Within DFT (r2SCAN), Mg-doped InSb (F-43m, 4.5×10²⁰ cm⁻³, 3.12% of In sites substituted) (ordered neutral dopants, r2SCAN+rVV10 lattice parameters of the pristine host, spin-orbit coupling neglected) (remark: not checked against measurements) is found to have an EV − EF (undoped host with the same number of holes in jellium) of 0.199 eV.